First-principles data

surface reaction Al(CH3)3Cl(ads) + RuCl3(ads) → Al(CH3)2Cl(ads) + Ru(CH3)Cl3(ads) on Ru(0001); harmonic transition-state theory on optB88-vdW//rev-vdW-DF2 (remark: the same calculation in rev-vdW-DF2 missed its lab check on barriers; a bond is so stretched that an adsorbate may be little more than its pieces; the barrier may be far too high, as the path may not begin at the reactant's lowest pose; the path may not begin at the reactant's pose; only an estimate, as no saddle converged); log10 of the site-normalized forward rate constant in s⁻¹ at unit coverages, 200 °C 0.5; log10 of the site-normalized forward rate constant in s⁻¹ at unit coverages, 300 °C 3.0; log10 of the site-normalized forward rate constant in s⁻¹ at unit coverages, 400 °C 4.7
the reaction Mo(cyclo[C(CHCH3)CHCHCHCHCH])* → Mo* + cyclo[C(CHCH3)CHCHCHCHCH]* on Mo(110); harmonic transition-state theory on optB88-vdW//rev-vdW-DF2 (remark: the same calculation in rev-vdW-DF2 missed its lab check on barriers; close to its periodic image, so may depend on the cell's size); log10(k_f/s⁻¹) at 200 °C 8.0; log10(k_f/s⁻¹) at 300 °C 8.9; log10(k_f/s⁻¹) at 400 °C 9.6; log10 of the reverse rate coefficient in s⁻¹ per surface site at 300 °C, for unit coverages of the reacting species 6.7